compound  case  method  remark  result
amorphous phase of InGaZnO4 (270 K/ps quench)  O atom (neighbours Zn at 1.91 Å (which has 5 O), Zn at 2.03 Å (3 O), In at 2.09 Å (5 O), Zn at 2.36 Å (5 O); 2.6 Å from the defect) at interstitial H (charge -1; as H on metal; nearest metals Zn at 1.6 Å, In at 1.8 Å, Zn at 3.0 Å, Ga at 3.2 Å and In at 3.3 Å)  HSE06 ΔSCF on r2SCAN geometries  not checked against measurements; a learned potential made the glass; usually not the lowest form at this charge; includes a lasting rearrangement of the glass; without the cell's charged background, about 0.2 eV higher per unit of positive charge  core-level O 1s binding-energy shift (relative to its element's mean in the defect-free film) -1.23 eV
α-cristobalite SiO2(101) with 4.9 Q³ silanols/nm²  O atom (in C6H17N2OZr; bonded to H and Zr; accepting an H bond from O) of the adsorbed product of the step O-Zr(NEtMe)3* + H2O → O-Zr(NEtMe)2(OH)* + HNEtMe (earlier: Zr(NEtMe)4 binds at O-H and loses NEtMe as HNEtMe), coverage 0.61 per nm²  HSE06 ΔSCF on r2SCAN+rVV10 geometries  not checked against measurements; the product may have lower forms  core-level O 1s binding-energy shift (relative to O bonded to 2 H in gaseous H2O) -2.93 eV
amorphous InGaO_x (In/Ga = 1/1)  O atom (neighbours Ga at 1.83 Å (which has 4 O), Ga at 1.92 Å (4 O), In at 2.12 Å (5 O); 3.94 Å from the defect) at an O vacancy (charge +2; the missing O was bonded to 1 In and 2 Ga; nearest metals Ga at 1.7 Å, Ga at 1.8 Å, In at 2.1 Å, Ga at 3.0 Å and Ga at 3.2 Å)  HSE06 ΔSCF on r2SCAN geometries  not checked against measurements; a learned potential made the glass; without the cell's charged background, about 0.2 eV higher per unit of positive charge  core-level O 1s binding-energy shift (relative to its element's mean in the defect-free film) 0.55 eV